First-principles data

We ran r2SCAN with a full core hole on an O atom (neighbours Zn at 1.98 Å (which has 5 O), Zn at 1.98 Å (4 O), In at 2.14 Å (5 O), In at 2.17 Å (5 O)) in a-InZnO (In:Zn = 1:2) (defect-free, quenched sample 3, rearranged to a lower form, 1 eV broadening, energy scale calibrated to ZnO's measured peak) (remark: not checked against measurements; a learned potential made the glass) and found that its peak cross-section of the O K-edge absorption (1st of 3 peaks) is 1.17 Mb, its peak cross-section of the O K-edge absorption (2nd of 3 peaks) is 0.74 Mb and its peak cross-section of the O K-edge absorption (3rd of 3 peaks) is 0.54 Mb.
We ran ωB97M-V//ωB97X-D3(BJ) on the gas-phase ligand exchange ScCl3 + Si(CH3)3(N(CH3)2) → Sc(N(CH3)2)Cl2 + SiCl(CH3)3 (remark: not checked against measurements; the saddle lies below the separated products) and found that its activation enthalpy at 298 K (from separated reactants, singlet path) is 4.4 kJ/mol.
When the H(i)-Sn(Zn) associate in wurtzite ZnO (space group P6_3mc) (net spin 1 μB at charge +2 and 0 μB at charge +1) is calculated with r²SCAN (remark: one charge is never the lowest (negative U); the pair isn't bound at some charges; from an extrapolated curve; such values missed their lab check), the relaxation energy (charge +2, from the geometry of charge +1) is 0.64 eV and the Huang Rhys factor (charge +2, from the geometry of charge +1) is 21.
When the Ti(Hf)-Si(Hf) associate in m-HfO2 (charge -1, spin 1/2, about C1 symmetry, nucleus: Si with 4 O at 1.65 to 1.73 Å and 1 Ti at 2.83 Å, part of the defect, 2.83 Å from the atom with the most spin) is calculated with PBEsol on HSE06 geometries, the net spin on the atom (in its Voronoi cell) is 0.003 electrons.
We ran PBE0-D3(BJ)//ωB97X-D3(BJ) on the gas-phase dissociative ionization e⁻ + Sc(OH)(OiPr)2 → Sc(OiPr)2 + OH⁺ + 2 e⁻ (remark: not checked against measurements) and found that its thermochemical threshold energy at 0 K is 18.17 eV.
We ran ωB97X-D3(BJ) on the transition state of the gas-phase oxidative addition MoHCp(CO)2 + SiH2Cl2 → MoH(SiH2Cl)CpCl(CO)2 (singlet path) and found that its Si-Cl distance (breaking bond) is 2.17 Å, its Si-Cl Mayer bond order (breaking bond) is 0.82, its Mo-Si distance (forming bond) is 3.07 Å, its Mo-Si Mayer bond order (forming bond) is 0.21, its Mo-Cl distance (forming bond) is 2.53 Å and its Mo-Cl Mayer bond order (forming bond) is 0.48.
When MoCl5 adsorbed on F-terminated Si(100)-(2×1) with one F per dimer atom (coverage 0.85 per nm², reacted: split into MoCl4 (on Si) and Cl (on Si), 1 Mo-Cl bond opened) is calculated with RPBE-D3//r2SCAN+rVV10 (remark: not checked against measurements; other products may be lower), the reactive adsorption energy from the gas (negative if exothermic) is -0.37 eV.
When an ordered monolayer of the phosphonic acid C7H9O3P (R-PO(OH)2 → RPO3H* + H*, R = benzyl, H* on a surface anion) on clean rutile TiO2(110) (2.61 molecules per nm², 1 per cell) is calculated with BEEF-vdW on rev-vdW-DF2 geometries (remark: this kind of calculation missed its lab check; sensitive to the slab's thickness; such changes were mostly too negative), the change in work function on coating (the step in the vacuum level, with no band bending) is -1.16 eV.
When the reaction O(g) → O(surface) on tantalum (110) surface, bare before adsorption, with 1.1 × 10¹⁴ O atoms/cm² adsorbed (0.92 nm² cell) is calculated with rev-vdW-DF2//r2SCAN+rVV10 (remark: r2SCAN+rVV10 missed its lab check), the mean reaction energy (from zero up to this coverage) is -8.11 eV.
When a Pt(Ga) center in β-Ga2O3 (charge 0, spin 1/2, on the Ga site with 6 O at a mean 2.00 Å, about C1 symmetry, nucleus: O with 2 Ga at 1.81 to 1.89 Å and 1 Pt at 2.23 Å, 2.23 Å from the atom with the most spin) is calculated with HSE, the isotropic ¹⁷O hyperfine coupling a is -114 MHz, the axial ¹⁷O hyperfine coupling b (A∥ = a + 2b) is -26.6 MHz, the quadrupole coupling eQVzz/h of ¹⁷O is 4.89 MHz, the field-gradient asymmetry η is 0.56, the net spin on the atom (in its Voronoi cell) is 0.163 electrons and the net s spin on the atom (in its PAW sphere) is 0.014 electrons.
When the F(i)-Al(Si) associate in alpha-quartz SiO2 (net spin 1 μB at charge +1 and 0 μB at charge 0) is calculated with r²SCAN (remark: the same atoms are lower as another defect; one charge would lose its carrier to a band; depends on the cell's size; from an extrapolated curve; such values missed their lab check), the relaxation energy (charge +1, from the geometry of charge 0) is 0.40 eV and the Huang Rhys factor (charge +1, from the geometry of charge 0) is 5.7.
We ran r2SCAN+rVV10//rev-vdW-DF2 on the reaction Co(CH2CHCH2)(CO)3* + O* → Co(CH2CHCH2)(CO)2* + CO2* on Co(0001) (remark: this method puts whole depositions too far uphill; a ligand is bound by another atom than usual; its magnetic state may differ from rev-vdW-DF2's) and found that its reaction energy (each species adsorbed separately) is 0.71 eV.
We ran r2SCAN+rVV10 on an N atom (bonded to 2 C and Si, and to In of the surface) of intact adsorbed SiMe3(NMe2) on bare bixbyite In2O3(111) (coverage 0.56 per nm²) and found that its bond length N-C is 1.48 Å, its bond length N-Si is 1.83 Å, its bond length N-In (to the surface) is 2.44 Å and its height above the adsorbate-free surface's top heavy atom is 1.2 Å.
When an O atom (bonded to 3 In and 1 Zn; 3.58 Å from the defect) at an O vacancy with one H 2.3 Å away (charge -1; as H on metal; the missing O was bonded to 1 In and 3 Zn; the metals nearest to the vacant site are In at 1.5 Å, Zn at 1.7 Å, Zn at 1.9 Å, Zn at 2.4 Å and Zn at 3.4 Å) in a-InZnO (In:Zn = 1:1) is calculated with r²SCAN (remark: not checked against measurements; a learned potential made the glass; it may ionize in a larger cell; metals trap two of the electrons, and in HSE06 such forms are almost never as stable as charge +1; without the cell's charged background, about 0.2 eV higher per unit of positive charge; with the core hole its sign may differ), the initial-state O 1s binding-energy shift (relative to its element's mean in the defect-free film) is 0.26 eV and the initial-state O 1s binding-energy shift (relative to the same atom without the defect) is 0.44 eV.
When a freestanding HfO2 membrane with (001) faces and 6 cation layers, derived from the monoclinic P21/c polymorph (2×1 cell, bare, doped with 1 Mg for Hf and 1 O vacancy per 53 Å² cell, dopants in the outermost cation layer) is calculated with r2SCAN+rVV10 (remark: this method missed its lab check), the segregation energy from the film's middle (negative if favorable) is -2.259 eV per Mg.
When the H(i)-V(B) associate in zinc-blende BN (charge -1, C1 but nearly C3v symmetry) is calculated with r²SCAN, the bond length H-N (at the defect) is 1.038 Å, the distance H···N (to the nearest acceptor that the defect's H faces) is 1.914 Å and the net spin moment is 1 μB.
When Sn on P's site in zinc-blende GaP (space group F-43m) (in its lowest form at each charge) is calculated with HSE (remark: not checked against measurements), the change in formation energy at a hydrostatic volume change of -1.5% (charge -1, Fermi level at the valence band top) is 130 meV, the change in formation energy at a hydrostatic volume change of +1.5% (charge -1, Fermi level at the valence band top) is -128 meV, the change in formation energy at -2% biaxial strain in the (001) plane in the most favourable orientation (charge -1, Fermi level at the valence band top) is 114 meV, the change in formation energy at +2% biaxial strain in the (001) plane in the most favourable orientation (charge -1, Fermi level at the valence band top) is -334 meV, the change in formation energy at -1% strain under uniaxial stress along [110] in the most favourable orientation (charge -1, Fermi level at the valence band top) is -12 meV and the change in formation energy at +1% strain under uniaxial stress along [110] in the most favourable orientation (charge -1, Fermi level at the valence band top) is -82 meV.
When the decomposition of SiF3CH3* into SiF2CH3* and F* over Ni/Si-terminated NiSi(010) (lattice constants ordered b < a < c) is calculated with rev-vdW-DF2 (remark: this method missed its lab check), the activation barrier from the adsorbed reactant is 0.78 eV and the energy of the transition state relative to the gas-phase reactant is 0.51 eV.
When an adlayer of Al(CH3) on aluminum-terminated ZrAl3(110) with the D0₂₃ structure (1.47 nm² cell) is calculated with r2SCAN+rVV10//rev-vdW-DF2 (remark: not checked against measurements), the mean formation energy per adsorbate (0.7 per nm², against Al(s), CH4(g) and H2(g)) is 0.13 eV, the mean formation energy per adsorbate (4.1 per nm², against Al(s), CH4(g) and H2(g)) is 0.12 eV, the mean formation energy per adsorbate (5.4 per nm², against Al(s), CH4(g) and H2(g)) is 0.13 eV, the mean formation energy per adsorbate (8.2 per nm², against Al(s), CH4(g) and H2(g)) is 0.23 eV, the mean formation energy per adsorbate (9.5 per nm², against Al(s), CH4(g) and H2(g)) is 0.35 eV and the mean formation energy per adsorbate (10.2 per nm², against Al(s), CH4(g) and H2(g)) is 0.44 eV.
When an O atom (neighbours Ga at 1.91 Å (which has 5 O), Ga at 2.02 Å (4 O), In at 2.32 Å (6 O), In at 2.35 Å (6 O); 1.75 Å from the defect) at an O vacancy (charge +2; the missing O was bonded to 3 Ga; nearest metals Ga at 1.6 Å, Ga at 2.3 Å, Ga at 3.0 Å, Ga at 3.2 Å and Ga at 3.3 Å) in amorphous multicomponent oxide with In, Ga and Zn cations in a mole ratio of 1:4:1 (1 eV broadening, energy scale calibrated to ZnO's measured peak) is calculated with r2SCAN with half a core hole (remark: not checked against measurements; a learned potential made the glass; includes a lasting rearrangement of the glass), the peak cross-section of the O K-edge absorption (1st of 4 peaks) is 1.26 Mb, the peak cross-section of the O K-edge absorption (2nd of 4 peaks) is 0.80 Mb, the peak cross-section of the O K-edge absorption (3rd of 4 peaks) is 0.79 Mb and the peak cross-section of the O K-edge absorption (4th of 4 peaks) is 0.52 Mb.
When N on O's site in ZrSiO4 (space group I41/amd) (net spin 1 μB at charge +4 and 2 μB at charge +3) is calculated with r²SCAN (remark: it has rearranged away from the named sites; the same atoms are lower as another defect; one charge is never the lowest (negative U); one vibration describes it poorly; such values missed their lab check), the effective phonon energy (charge +4, along the +4/+3 configuration coordinate) is 66 meV, the Huang Rhys factor (charge +3, from the geometry of charge +4) is 3.8, the effective phonon energy (charge +3, along the +4/+3 configuration coordinate) is 57 meV and the emission width at 0 K (electron capture at charge +4) is 0.41 eV.
When W on Zr's site in amorphous Zr41Si11N48 (mean over sites) is calculated with r²SCAN (remark: not checked against measurements; a learned potential made the glass; sites were chosen for an easy hop of the host's atom), the binding energy to a neighbouring Zr vacancy (positive if they attract) is 0.19 eV and the activation energy of the vacancy hop relative to Zr's own (barrier difference less binding) is -0.32 eV.
When Br bound to the Rh vacancy in orthorhombic rhodium silicide (RhSi) (space group Pnma) (Br next to 6 Si and 1 Rh) is calculated with r²SCAN, the shortest Br-Si distance is 2.37 Å, the shortest Br-Rh distance is 2.46 Å and the distance of Br from the nearest ideal Rh site (a vacated one) is 0.62 Å.
We ran HSE06 on r2SCAN+rVV10 geometries on HfO2 (polar orthorhombic, No. 29) doped with Si and Ti on 6.25% and 6.25% of the cation sites respectively (stress-free, one quasi-random Hf28Si2Ti2O64 cell) (remark: not checked against measurements; the polar phase is strongly distorted) and found that its calculated band gap (counting any defect levels) is 4.7 eV.